Calculated properties

1. hexagonal niobium(III) nitride (P-6m2, No. 187), vacancy-mediated migration of Ir, substitutional on the N site, paired with V_N: r²SCAN (remark: not checked against measurements; activation energies built on it missed their lab check) migration barrier (within the (001) plane) 3.58 eV, upper bound on the migration barrier (in all three dimensions) 4.30 eV, top of the highest hop in which the guest moves (above the lowest guest-vacancy pair) 3.58 eV
2. In-Ga-Zn oxide (amorphous, 5:1:3 metal atomic ratio), In atom (neighbours O at 2.06, 2.11, 2.24, 2.26 and 2.44 Å; H at 1.86 Å; nearest metal Zn at 3.13 Å; 1.86 Å from the defect) at an O vacancy holding two H (charge +2; as one H on metal and a hydroxyl; the missing O was bonded to 2 In and 2 Zn; nearest metals In at 1.9 Å, Zn at 2.1 Å, Zn at 2.2 Å, In at 2.6 Å and Zn at 3.7 Å): r²SCAN ΔSCF (remark: not checked against measurements; a learned potential made the glass; without the cell's charged background, about 0.2 eV higher per unit of positive charge) core-level In 3d binding-energy shift (relative to its element's mean in the defect-free film) 0.17 eV
3. diffusion of the pair of substitutional O and a vacancy on N sites along the (11-22) twin boundary in WC-type TaN: GGA-PBEsol (remark: not checked against measurements) segregation energy from the same defect in bulk TaN (negative if bound) -2.38 eV
4. hydroxylated monoclinic ZrO$_2$ (001) with a bridging OH density of 7.5 nm⁻², reaction O-AlMe(OiPr)* + H2O → O-Al(OH)(OiPr)* + CH4 (co-reactant's ligand exchange; following O-H* + AlMe2(OiPr) → O-AlMe(OiPr)* + CH4; the grafted Al is bonded to two O and one OH of the surface), A$_{cell}$ = 1.07 nm²: transition-state theory on r²SCAN+rVV10 (remark: this method missed its lab check on barriers) log10 of the rate of crossing the barrier in s⁻¹ (from the gas at 1 Torr, per free site, 200 °C) 3.4, log10 of the rate of crossing the barrier in s⁻¹ (from the gas at 1 Torr, per free site, 300 °C) 3.0, log10 of the rate of crossing the barrier in s⁻¹ (from the gas at 1 Torr, per free site, 400 °C) 2.8, log10 of the rate constant of crossing the barrier in s⁻¹ (from the adsorbed state, 100 °C) 2.1, log10 of the rate constant of crossing the barrier in s⁻¹ (from the adsorbed state, 200 °C) 4.2, log10 of the rate constant of crossing the barrier in s⁻¹ (from the adsorbed state, 300 °C) 5.6
5. Si2N2O (Cmc21), Ni on Si's site, charge 0, spin 2, about C1 symmetry, nucleus: Ni with 1 O at 1.77 Å and 3 N at 1.84 to 1.90 Å, part of the defect and with the most spin: HSE (remark: transition-metal guests' couplings missed their lab check; much of the isotropic part may be the PAW potential's error; the orbital term is left out, and may be large) principal ⁶¹Ni hyperfine value (smallest in size) 37.4 MHz, principal ⁶¹Ni hyperfine value (middle in size) 45.9 MHz, principal ⁶¹Ni hyperfine value (largest in size) 68.7 MHz, core-polarization part of the isotropic ⁶¹Ni hyperfine coupling 46.8 MHz
6. reaction Co(iPr-amd)2* → Co(iPr-amd)* + iPr-amd* on Co/Si-terminated CoSi(100) precovered with 1.9 N(CH3)2 per nm², 1.56 nm² cell, iPr-amd: N,N'-diisopropylacetamidinate: r²SCAN+rVV10//rev-vdW-DF2 (remark: the same calculation in rev-vdW-DF2 missed its lab check on clean surfaces' barriers; the energy of spin polarization is rev-vdW-DF2's; close to its periodic image, so may depend on the cell's size; the barrier may be far too high, as the path may not begin at the reactant's lowest pose; the surface itself rearranges; the layer rearranges into a higher form than its reference, and a lower one may exist; only an estimate, as no saddle converged; the slab's lower magnetic state isn't used; may be off by tenths of an eV, from the treatment of spin; may be bound too weakly, as this method favours another spin) activation barrier from the adsorbed reactant 2.49 eV
7. wurtzite AlN (P63mc), Li on Al's site next to S on N's site, charge 0, spin 1/2, about Cs symmetry, nucleus: N with 4 Al at 1.89 to 1.90 Å, 2.87 Å from the atom with the most spin, mean of 2 alike: HSE net p spin on the atom (in its PAW sphere) 0.036 electrons
8. cleavage of N$_2$H$_4$* to 2 NH$_2$* on Ru(10-15) at 1.8 EtCp nm⁻² precoverage, slab cell with a surface area of 1.69 nm²: harmonic transition-state theory on rev-vdW-DF2 (remark: this method missed its lab check on clean surfaces' barriers) log10 of the forward rate constant in s⁻¹ (200 °C) 11.7, log10 of the forward rate constant in s⁻¹ (300 °C) 12.0, log10 of the forward rate constant in s⁻¹ (400 °C) 12.2, log10 of the backward rate constant in s⁻¹ (300 °C, per site at unit coverages) -12.2
9. a-SiO$_2$ surface at a coverage of 4.1 F nm⁻², etch step (*O)3SiF + CHF3(g) → (*O)2SiF2 + *OCHF2 (CHF3 breaking the Si-O back bond), at the Si atom initially bonded to one F (1.56 Å) and three O (1.61, 1.62, 1.64 Å), 1.64 Å bond cleaved, 1.45 nm² surface cell: rev-vdW-DF2//r²SCAN+rVV10 (remark: r2SCAN+rVV10 missed its lab check on barriers; a lower path may exist; one patch of a glass that a learned potential made; one site of one small amorphous model; the surface is metastable, as it has a lower form) activation barrier (from the adsorbed state) 2.71 eV, transition-state energy (relative to the separated reactants) 2.38 eV, reverse barrier 3.67 eV, overall barrier (largest rise from any state to a later one) 2.71 eV
10. the reaction HCHO* → HCO* + H* on Mo(110) precovered with 3.6 PF3 per nm², 1.12 nm² cell: harmonic transition-state theory on optB88-vdW//rev-vdW-DF2 (remark: the same calculation in rev-vdW-DF2 missed its lab check on clean surfaces' barriers) log10 of the forward rate constant in s⁻¹ (200 °C) 9.8, log10 of the forward rate constant in s⁻¹ (300 °C) 10.4, log10 of the forward rate constant in s⁻¹ (400 °C) 10.8, log10 of the backward rate constant in s⁻¹ (300 °C, per site at unit coverages) 6.2
11. CO$_2$ adsorbed on the O-precovered (12.9 nm⁻²), Si-terminated (112) surface of tetragonal WSi$_2$, slab cell with a surface area of 1.24 nm²: rev-vdW-DF2 (remark: the surface itself rearranges; the layer rearranges into a higher form than its reference, and a lower one may exist; may include a further rebuilding of the surface) shortest bond from adsorbate O to surface Si 1.71 Å, shortest bond from adsorbate C to surface W 2.18 Å, longest O-C bond length within the adsorbate 1.33 Å
12. an Al vacancy near the interface of SiO2 on the polar faces of Al0.25Ga0.75N, 0.6 Å into the Al0.25Ga0.75N from interface 1, the metal face, (0001), of Al0.25Ga0.75N against SiO2, at a site bonded to 3 N + 1 O: TASK (remark: one site in one model; includes a wider rearrangement of the stack; the same calculation in HSE06 missed its lab check) transition level above valence band of Al0.25Ga0.75N (+2/-1) 1.08 eV
13. Al(CH$_3$)$_3$ on Al-terminated Al$_3$Ti(110) with 17.9 Ti atoms per nm² preadsorbed, slab cell with a surface area of 1.4 nm²: r²SCAN+rVV10//rev-vdW-DF2 (remark: the same calculation in rev-vdW-DF2 missed its lab check on clean surfaces; the surface itself rearranges; the program warned about an electronic state; an adsorbed state may be short-lived; it may split as it lands) adsorption energy (negative if bound) -3.64 eV
14. P42/nmc tetragonal HfO$_2$, Nd on 6.25% of cation sites, compensating O vacancies on 1.56% of O sites, 0% biaxial strain relative to the polar phase's (001) plane, lowest-energy orientation for this phase, one Hf$_{30}$Nd$_2$O$_{63}$ SQS cell: r²SCAN+rVV10 (remark: the tetragonal cell is distorted, and is tetragonal only on average) effective coordination number of Nd 7.7, mean bond length of Nd 2.411 Å, effective coordination number of Hf 6.6, mean bond length of Hf 2.136 Å, effective coordination number of O 3.4, mean bond length of O 2.146 Å
15. hexagonal niobium disilicide (P6$_2$22, No. 180), Ti replacing Si, element-rich limits at μ$_i$ = μ$_i$(pure element) or where a vacancy formation energy reaches zero, other compounds neglected: RPBE on r²SCAN geometries (remark: not checked against measurements) solution energy (Nb-rich, Ti from bulk Ti) 0.19 eV, solution energy (Si-rich, Ti from bulk Ti) 0.98 eV
16. cubic metallic silver (Fm-3m, No. 225), C interstitial at the (111) CTB, most favorable bulk site taken as the zero of energy: RPBE on rescaled r²SCAN geometries (VASP) (remark: not checked against measurements) site energy (1.2 Å from the fault's middle, beside 6 Ag) -0.070 eV
17. substitutional Ga on the As site near the interface of Al$_2$O$_3$ on cation-terminated In$_{0.5}$Ga$_{0.5}$As(001), In$_{0.5}$Ga$_{0.5}$As side of interface 2 between the lower cation-terminated In$_{0.5}$Ga$_{0.5}$As(001) surface and Al$_2$O$_3$, depth 7.9 Å, site bonded to 2 Ga and 2 In: HSE (remark: one site in one model; one charge is only metastable; not converged with the cell's size; this method missed its lab check) vertical level above valence band of In0.5Ga0.5As (charge +2 to +1) -0.09 eV, relaxation energy after the vertical transition (charge +2 to +1) 0.23 eV, mass-weighted displacement ΔQ between the charge states (+2/+1) 3.5 amu^½ Å
18. GaN (wurtzite), Be content 12.5% and Hf content 12.5% of cation sites, fully relaxed, one Ga$_{36}$Be$_6$Hf$_6$N$_{48}$ SQS, uniform switching through the layered hexagonal (P6_3/mmc) structure: DFT-LDA (remark: the same calculation in r2SCAN+rVV10 missed its lab check; real films switch at far lower fields) intrinsic coercive field from the path's steepest slope (forward) 27.2 MV/cm, intrinsic coercive field from the path's steepest slope (backward) 27.1 MV/cm
19. gaseous IrCp(CO)(PH3), name: carbonyl(cyclopentadienyl)(phosphine)iridium: binary-encounter-Bethe (BEB) theory on G0W0 levels//ωB97X-D3(BJ) (remark: not checked against measurements) total electron-impact ionization cross section at 50 eV 27.0 Å², total electron-impact ionization cross section at 70 eV 28.1 Å², total electron-impact ionization cross section at 100 eV 27.1 Å², total electron-impact ionization cross section at 200 eV 21.3 Å², total electron-impact ionization cross section at 500 eV 12.4 Å², total electron-impact ionization cross section at 1000 eV 7.53 Å²
20. tetragonal BaTiO$_3$ with Mg replacing Ti at the 180° domain wall on (100), strained to match SrTiO$_3$ in a and b, defect carrying charge -2 at (0.5, 0.5, 0.5) in units of the non-polar parent's lattice vectors, sheet density of one defect per 65 Å² of wall, wall translated with a flat profile: HSE06 on r²SCAN+rVV10 geometries (remark: not checked against measurements; the defect partly reverses its neighbours; uncorrected for its images' field, which can attract the wall; may not be converged with the cell's length) barrier for the wall to step through the defect (easier direction) 0.167 eV, barrier for the wall to step through the defect (harder direction) 0.168 eV, highest overall climb for the wall to pass the defect (easier direction) 0.469 eV, highest overall climb for the wall to pass the defect (harder direction) 0.469 eV
21. In-Ga-Zn oxide (amorphous, 1:1:2 metal atomic ratio), O atom (neighbours Zn at 1.99 Å (which has 5 O), In at 2.15 Å (6 O), In at 2.16 Å (5 O); 3.19 Å from the defect) at an O vacancy with one H 3.6 Å away (charge 0; as H on metal; the missing O was bonded to 1 In, 1 Ga and 2 Zn; the metals nearest to the vacant site are In at 2.0 Å, In at 2.0 Å, Zn at 2.1 Å, Ga at 2.6 Å and Zn at 3.3 Å): LAK on r²SCAN geometries (remark: not checked against measurements; a learned potential made the glass; it may ionize in a larger cell; this form is never the stable one in HSE06) isotropic ¹⁷O hyperfine coupling -45.6 MHz, principal ¹⁷O hyperfine value (smallest in size) -38.4 MHz, principal ¹⁷O hyperfine value (middle in size) -38.6 MHz, principal ¹⁷O hyperfine value (largest in size) -59.7 MHz
22. otherwise clean GaP(001)-2×4, mixed-dimer model, reaction H2(g) + Cl* → H* + HCl(g) (exchange with a surface group; the molecule's H atom bonds to the surface group's Cl atom, and the rest of the molecule stays on the surface) at a surface Ga atom, with H bonded to a neighboring P, cell area 2.36 nm²: RPBE//r²SCAN+rVV10 (remark: not checked against measurements) activation barrier (from the adsorbed state) 1.43 eV, transition-state energy (relative to the separated reactants) 1.44 eV, reverse barrier (largest rise from a minimum to a saddle) 0.52 eV
23. gaseous Rh(N(CH3)2)Cl2: PBE0-D3(BJ)//ωB97X-D3(BJ) (remark: a ground state's spin is unsure) energy of the singlet relative to the triplet -1.5 kJ/mol
24. 4H-carborundum, C-site vacancy adjacent to vanadium replacing Si, hh configuration (C at an h site, Si at an h site), magnetic moment 2 μB in charge state +1 and 1 μB in charge state 0: r²SCAN + one-dimensional multiphonon theory with HSE06 coupling (remark: the spin is unsure; such values missed their lab check badly, and real capture can be far faster) direct multiphonon capture cross-section at 300 K (hole capture at charge 0) 3.5e-17 cm²
25. In-Ga-Zn oxide (amorphous, 3:2:1 metal atomic ratio), Zn atom (bonded to 5 O; 3.80 Å from the defect) at an O vacancy with one H 2.8 Å away (charge -1; as H on metal; the missing O was bonded to 4 In; the metals nearest to the vacant site are In at 1.7 Å, In at 2.0 Å, In at 2.2 Å, In at 2.4 Å and Ga at 3.4 Å): LAK on r²SCAN geometries (remark: such values missed their lab check; a learned potential made the glass; it may ionize in a larger cell; metals trap two of the electrons, and in HSE06 such forms are almost never as stable as charge +1) quadrupole coupling C_Q of ⁶⁷Zn 16.2 MHz
26. formation of neutral [Co(C$_2$H$_5$O$_7$P$_2$)(H$_2$O)$_3$] plus H$_2$O and H⁺ from the [Co(C$_2$H$_6$O$_7$P$_2$)(H$_2$O)$_4$]⁺ cation in water, ligand, in any protonation state: 1-hydroxyethane-1,1-diphosphonate: LC-ωPBE-D3(BJ)/SMD//B3LYP-D4 with no outer waters and a literature proton hydration energy (remark: the same calculation in ωB97M-V/SMD missed its lab check; the method's mean absolute error on like measurements is 4.1 log units; a ligand is largely a radical, so the oxidation state is only formal) pKa at 25 °C -2.2
27. an O vacancy near the interface of Al2SiO5 on GaN(0001), 3.3 Å into the amorphous Al2SiO5 from interface 2, the N face, (000-1), of GaN against Al2SiO5, at a site bonded to 1 Al + 1 Si, Fermi level at the VBM of GaN, against O2 molecules: r²SCAN (remark: one site in one model; a nearby site is lower; a lower state of another sort isn't counted; includes a wider rearrangement of the stack; a lower structure may be missing; not checked against measurements) formation energy (charge +2) 1.95 eV
28. •Ga≡N3 defect near the interface of Si$_3$N$_4$ on polar-face GaN, 0.6 Å into the GaN from interface 1, the Ga face, (0001), of GaN against Si3N4, total charge 0, reaction: Ga• + H2 → Ga-H + H: r²SCAN+rVV10 (remark: one path at one site in one model; an end point may not be fully relaxed; not checked against measurements) reaction energy from separated reactants to separated products 1.09 eV
29. solid C9H20BN (SMILES [BH3-][N+]12CCCCC1CCCC2), molecular crystal, space group Pnma, 4 formula units per primitive cell: rev-vdW-DF2 density 1.076 g/cm³, shortest lattice constant 6.065 Å, middle lattice constant 11.654 Å, longest lattice constant 13.368 Å, lowest optical phonon wavenumber at Γ 32 cm-1
30. Mo(CO)6* → Mo(CO)5* + CO* on Si-terminated Mo5Si3(110): harmonic transition-state theory on rev-vdW-DF2 (remark: this method missed its lab check on barriers; a ligand is bound by another atom than usual) log10 of the backward rate constant in s⁻¹ (300 °C, per site at unit coverages) -11.8
31. Ga7AlAs8 (F-43m), interstitial Ar, an ordered alloy: r²SCAN distance from the Ar atom to its nearest neighbour, Al (charge 0) 2.54 Å
32. cubic carbon (Fd-3m, No. 227), substitutional I, defect charge +2, spin magnetic moment 1 μ$_B$: HSE (remark: from a small supercell, whose images affect the defect strongly) on-site force constant of I (softest direction) 43.6 eV/Å², on-site force constant of I (intermediate direction) 53.5 eV/Å², on-site force constant of I (stiffest direction) 54.1 eV/Å²